formula & system & method & remark & BE(Ni 2p3/2) relative to the Fermi edge with single-line experimental calibration [eV] \\
\hline
clean Ni(111) surface & surface Ni atom (bonded to 9 Ni, and to 2 C and Mo of the adsorbate; 0.1 Å above the adsorbate-free surface's top heavy atom) beside reacted Mo(CO)6 (split into C5MoO5 (on Ni) and CO (on Ni)), adsorbed at an areal density of 1.20/nm² & r2SCAN ΔSCF on r2SCAN+rVV10 geometries & its lab check passed, but had no case like this; its calibration, in a metal, may not carry over; other products may be lower; about the mean of a spin-split line & 852.21 \\
clean NiSi(010) surface (indexed in Pnma with b as the shortest axis) & surface Ni atom (bonded to 4 Si, and to C of the adsorbate; 0.2 Å above the adsorbate-free surface's top heavy atom) beside intact adsorbed Cr(CO)6, adsorbed at an areal density of 0.89/nm² & PBEsol ΔSCF on r2SCAN+rVV10 geometries & its lab check passed, but had no case like this; the thin slab distorts; the surface is metastable, as it has a lower form; its calibration, in a metal, may not carry over; at best metastable, as a reacted form is lower & 852.97 \\